With DFT (PBEsol), we obtain for BaAgI<sub>2</sub>Br [C2] a m<sub>e</sub>* of 0.29 m_e. With r²SCAN+D3(BJ), we obtain for ordered Mg<sub>0.6</sub>Zn<sub>0.4</sub>Se [I-4m2] a m<sub>e</sub>* of 0.18 m_e. With r2SCAN meta-GGA, we obtain for ordered Ba<sub>0.5</sub>Sr<sub>0.5</sub>O<sub>2</sub> [Pmmn] (2/2 SL) a m<sub>e</sub>* of 0.71 m_e. With HSE06 hybrid DFT, we obtain for ordered PbSe<sub>0.8</sub>Te<sub>0.2</sub> [R-3m] (remark: doubtful) a m<sub>e</sub>* of 0.14 m_e. Calculations on NaBaLaI<sub>6</sub> [P3] with DFT (PBEsol) (remark: doubtful) yield a m<sub>e</sub>* of 9.08 m_e. Calculations on NaLaAuSb [F-43m] with DFT (PBEsol) (remark: doubtful: the gap is so narrow that the bands may be inverted) yield a m<sub>e</sub>* of 0.15 m_e. Calculations on Mg2HgZnTe4 [P3m1] with DFT (PBEsol) yield a m<sub>e</sub>* of 0.08 m_e. With rVV10, we obtain for BiP<sub>3</sub>O<sub>4</sub>F<sub>4</sub> [P1] a m<sub>e</sub>* of 0.79 m_e. Calculations on Na<sub>3</sub>ClBr<sub>2</sub> [P-3m1] with r2SCAN meta-GGA yield a m<sub>e</sub>* of 0.35 m_e. Calculations on Cd<sub>3</sub>HgZn<sub>2</sub>Te<sub>6</sub> [P3m1] with AM05 (remark: doubtful: the gap is so narrow that the bands may be inverted) yield a m<sub>e</sub>* of 0.03 m_e. With r2SCAN meta-GGA, we obtain for MgBeZn<sub>2</sub>O<sub>4</sub> [P3m1] a m<sub>e</sub>* of 0.34 m_e. Calculations on Na2MgHgF6 [R3] with AK13 yield a m<sub>e</sub>* of 1.33 m_e. With SCAN, we obtain for Sr<sub>2</sub>BiNbO<sub>6</sub> [R-3] a m<sub>e</sub>* of 0.51 m_e. Calculations on NaAlPo2 [I4/mcm] with r2SCAN meta-GGA yield a m<sub>e</sub>* of 0.27 m_e. Calculations on BeAg2SiS4 [I-42m] with DFT (PBEsol) yield a m<sub>e</sub>* of 0.25 m_e. With optPBE-vdW, we obtain for Rb2LiZrOF5 [I4mm] (remark: doubtful) a m<sub>e</sub>* of 7.77 m_e. Calculations on LuSc<sub>3</sub>O<sub>6</sub> [R3] with r²SCAN+rVV10 yield a m<sub>e</sub>* of 2.03 m_e. With DFT-LDA, we obtain for Be4IrAl [F-43m] a m<sub>e</sub>* of 0.20 m_e. Calculations on BiSbS<sub>2</sub>Te [Cm] with GAM yield a m<sub>e</sub>* of 0.31 m_e. With DFT (PBEsol), we obtain for Mg<sub>2</sub>HgZn<sub>3</sub>Te<sub>6</sub> [P3m1] a m<sub>e</sub>* of 0.07 m_e. Calculations on K<sub>2</sub>CaSnGeS<sub>4</sub> [Cm] with DFT (PBEsol) yield a m<sub>e</sub>* of 0.42 m_e. With r2SCAN meta-GGA, we obtain for CaInCl<sub>3</sub> [Cmcm] a m<sub>e</sub>* of 1.46 m_e. With r²SCAN+D3(BJ), we obtain for ordered AlP<sub>0.75</sub>As<sub>0.25</sub> [R3m] a m<sub>e</sub>* of 0.32 m_e. With PBEsol+D3(BJ), we obtain for MgZn3Se4 [Pm] a m<sub>e</sub>* of 0.12 m_e.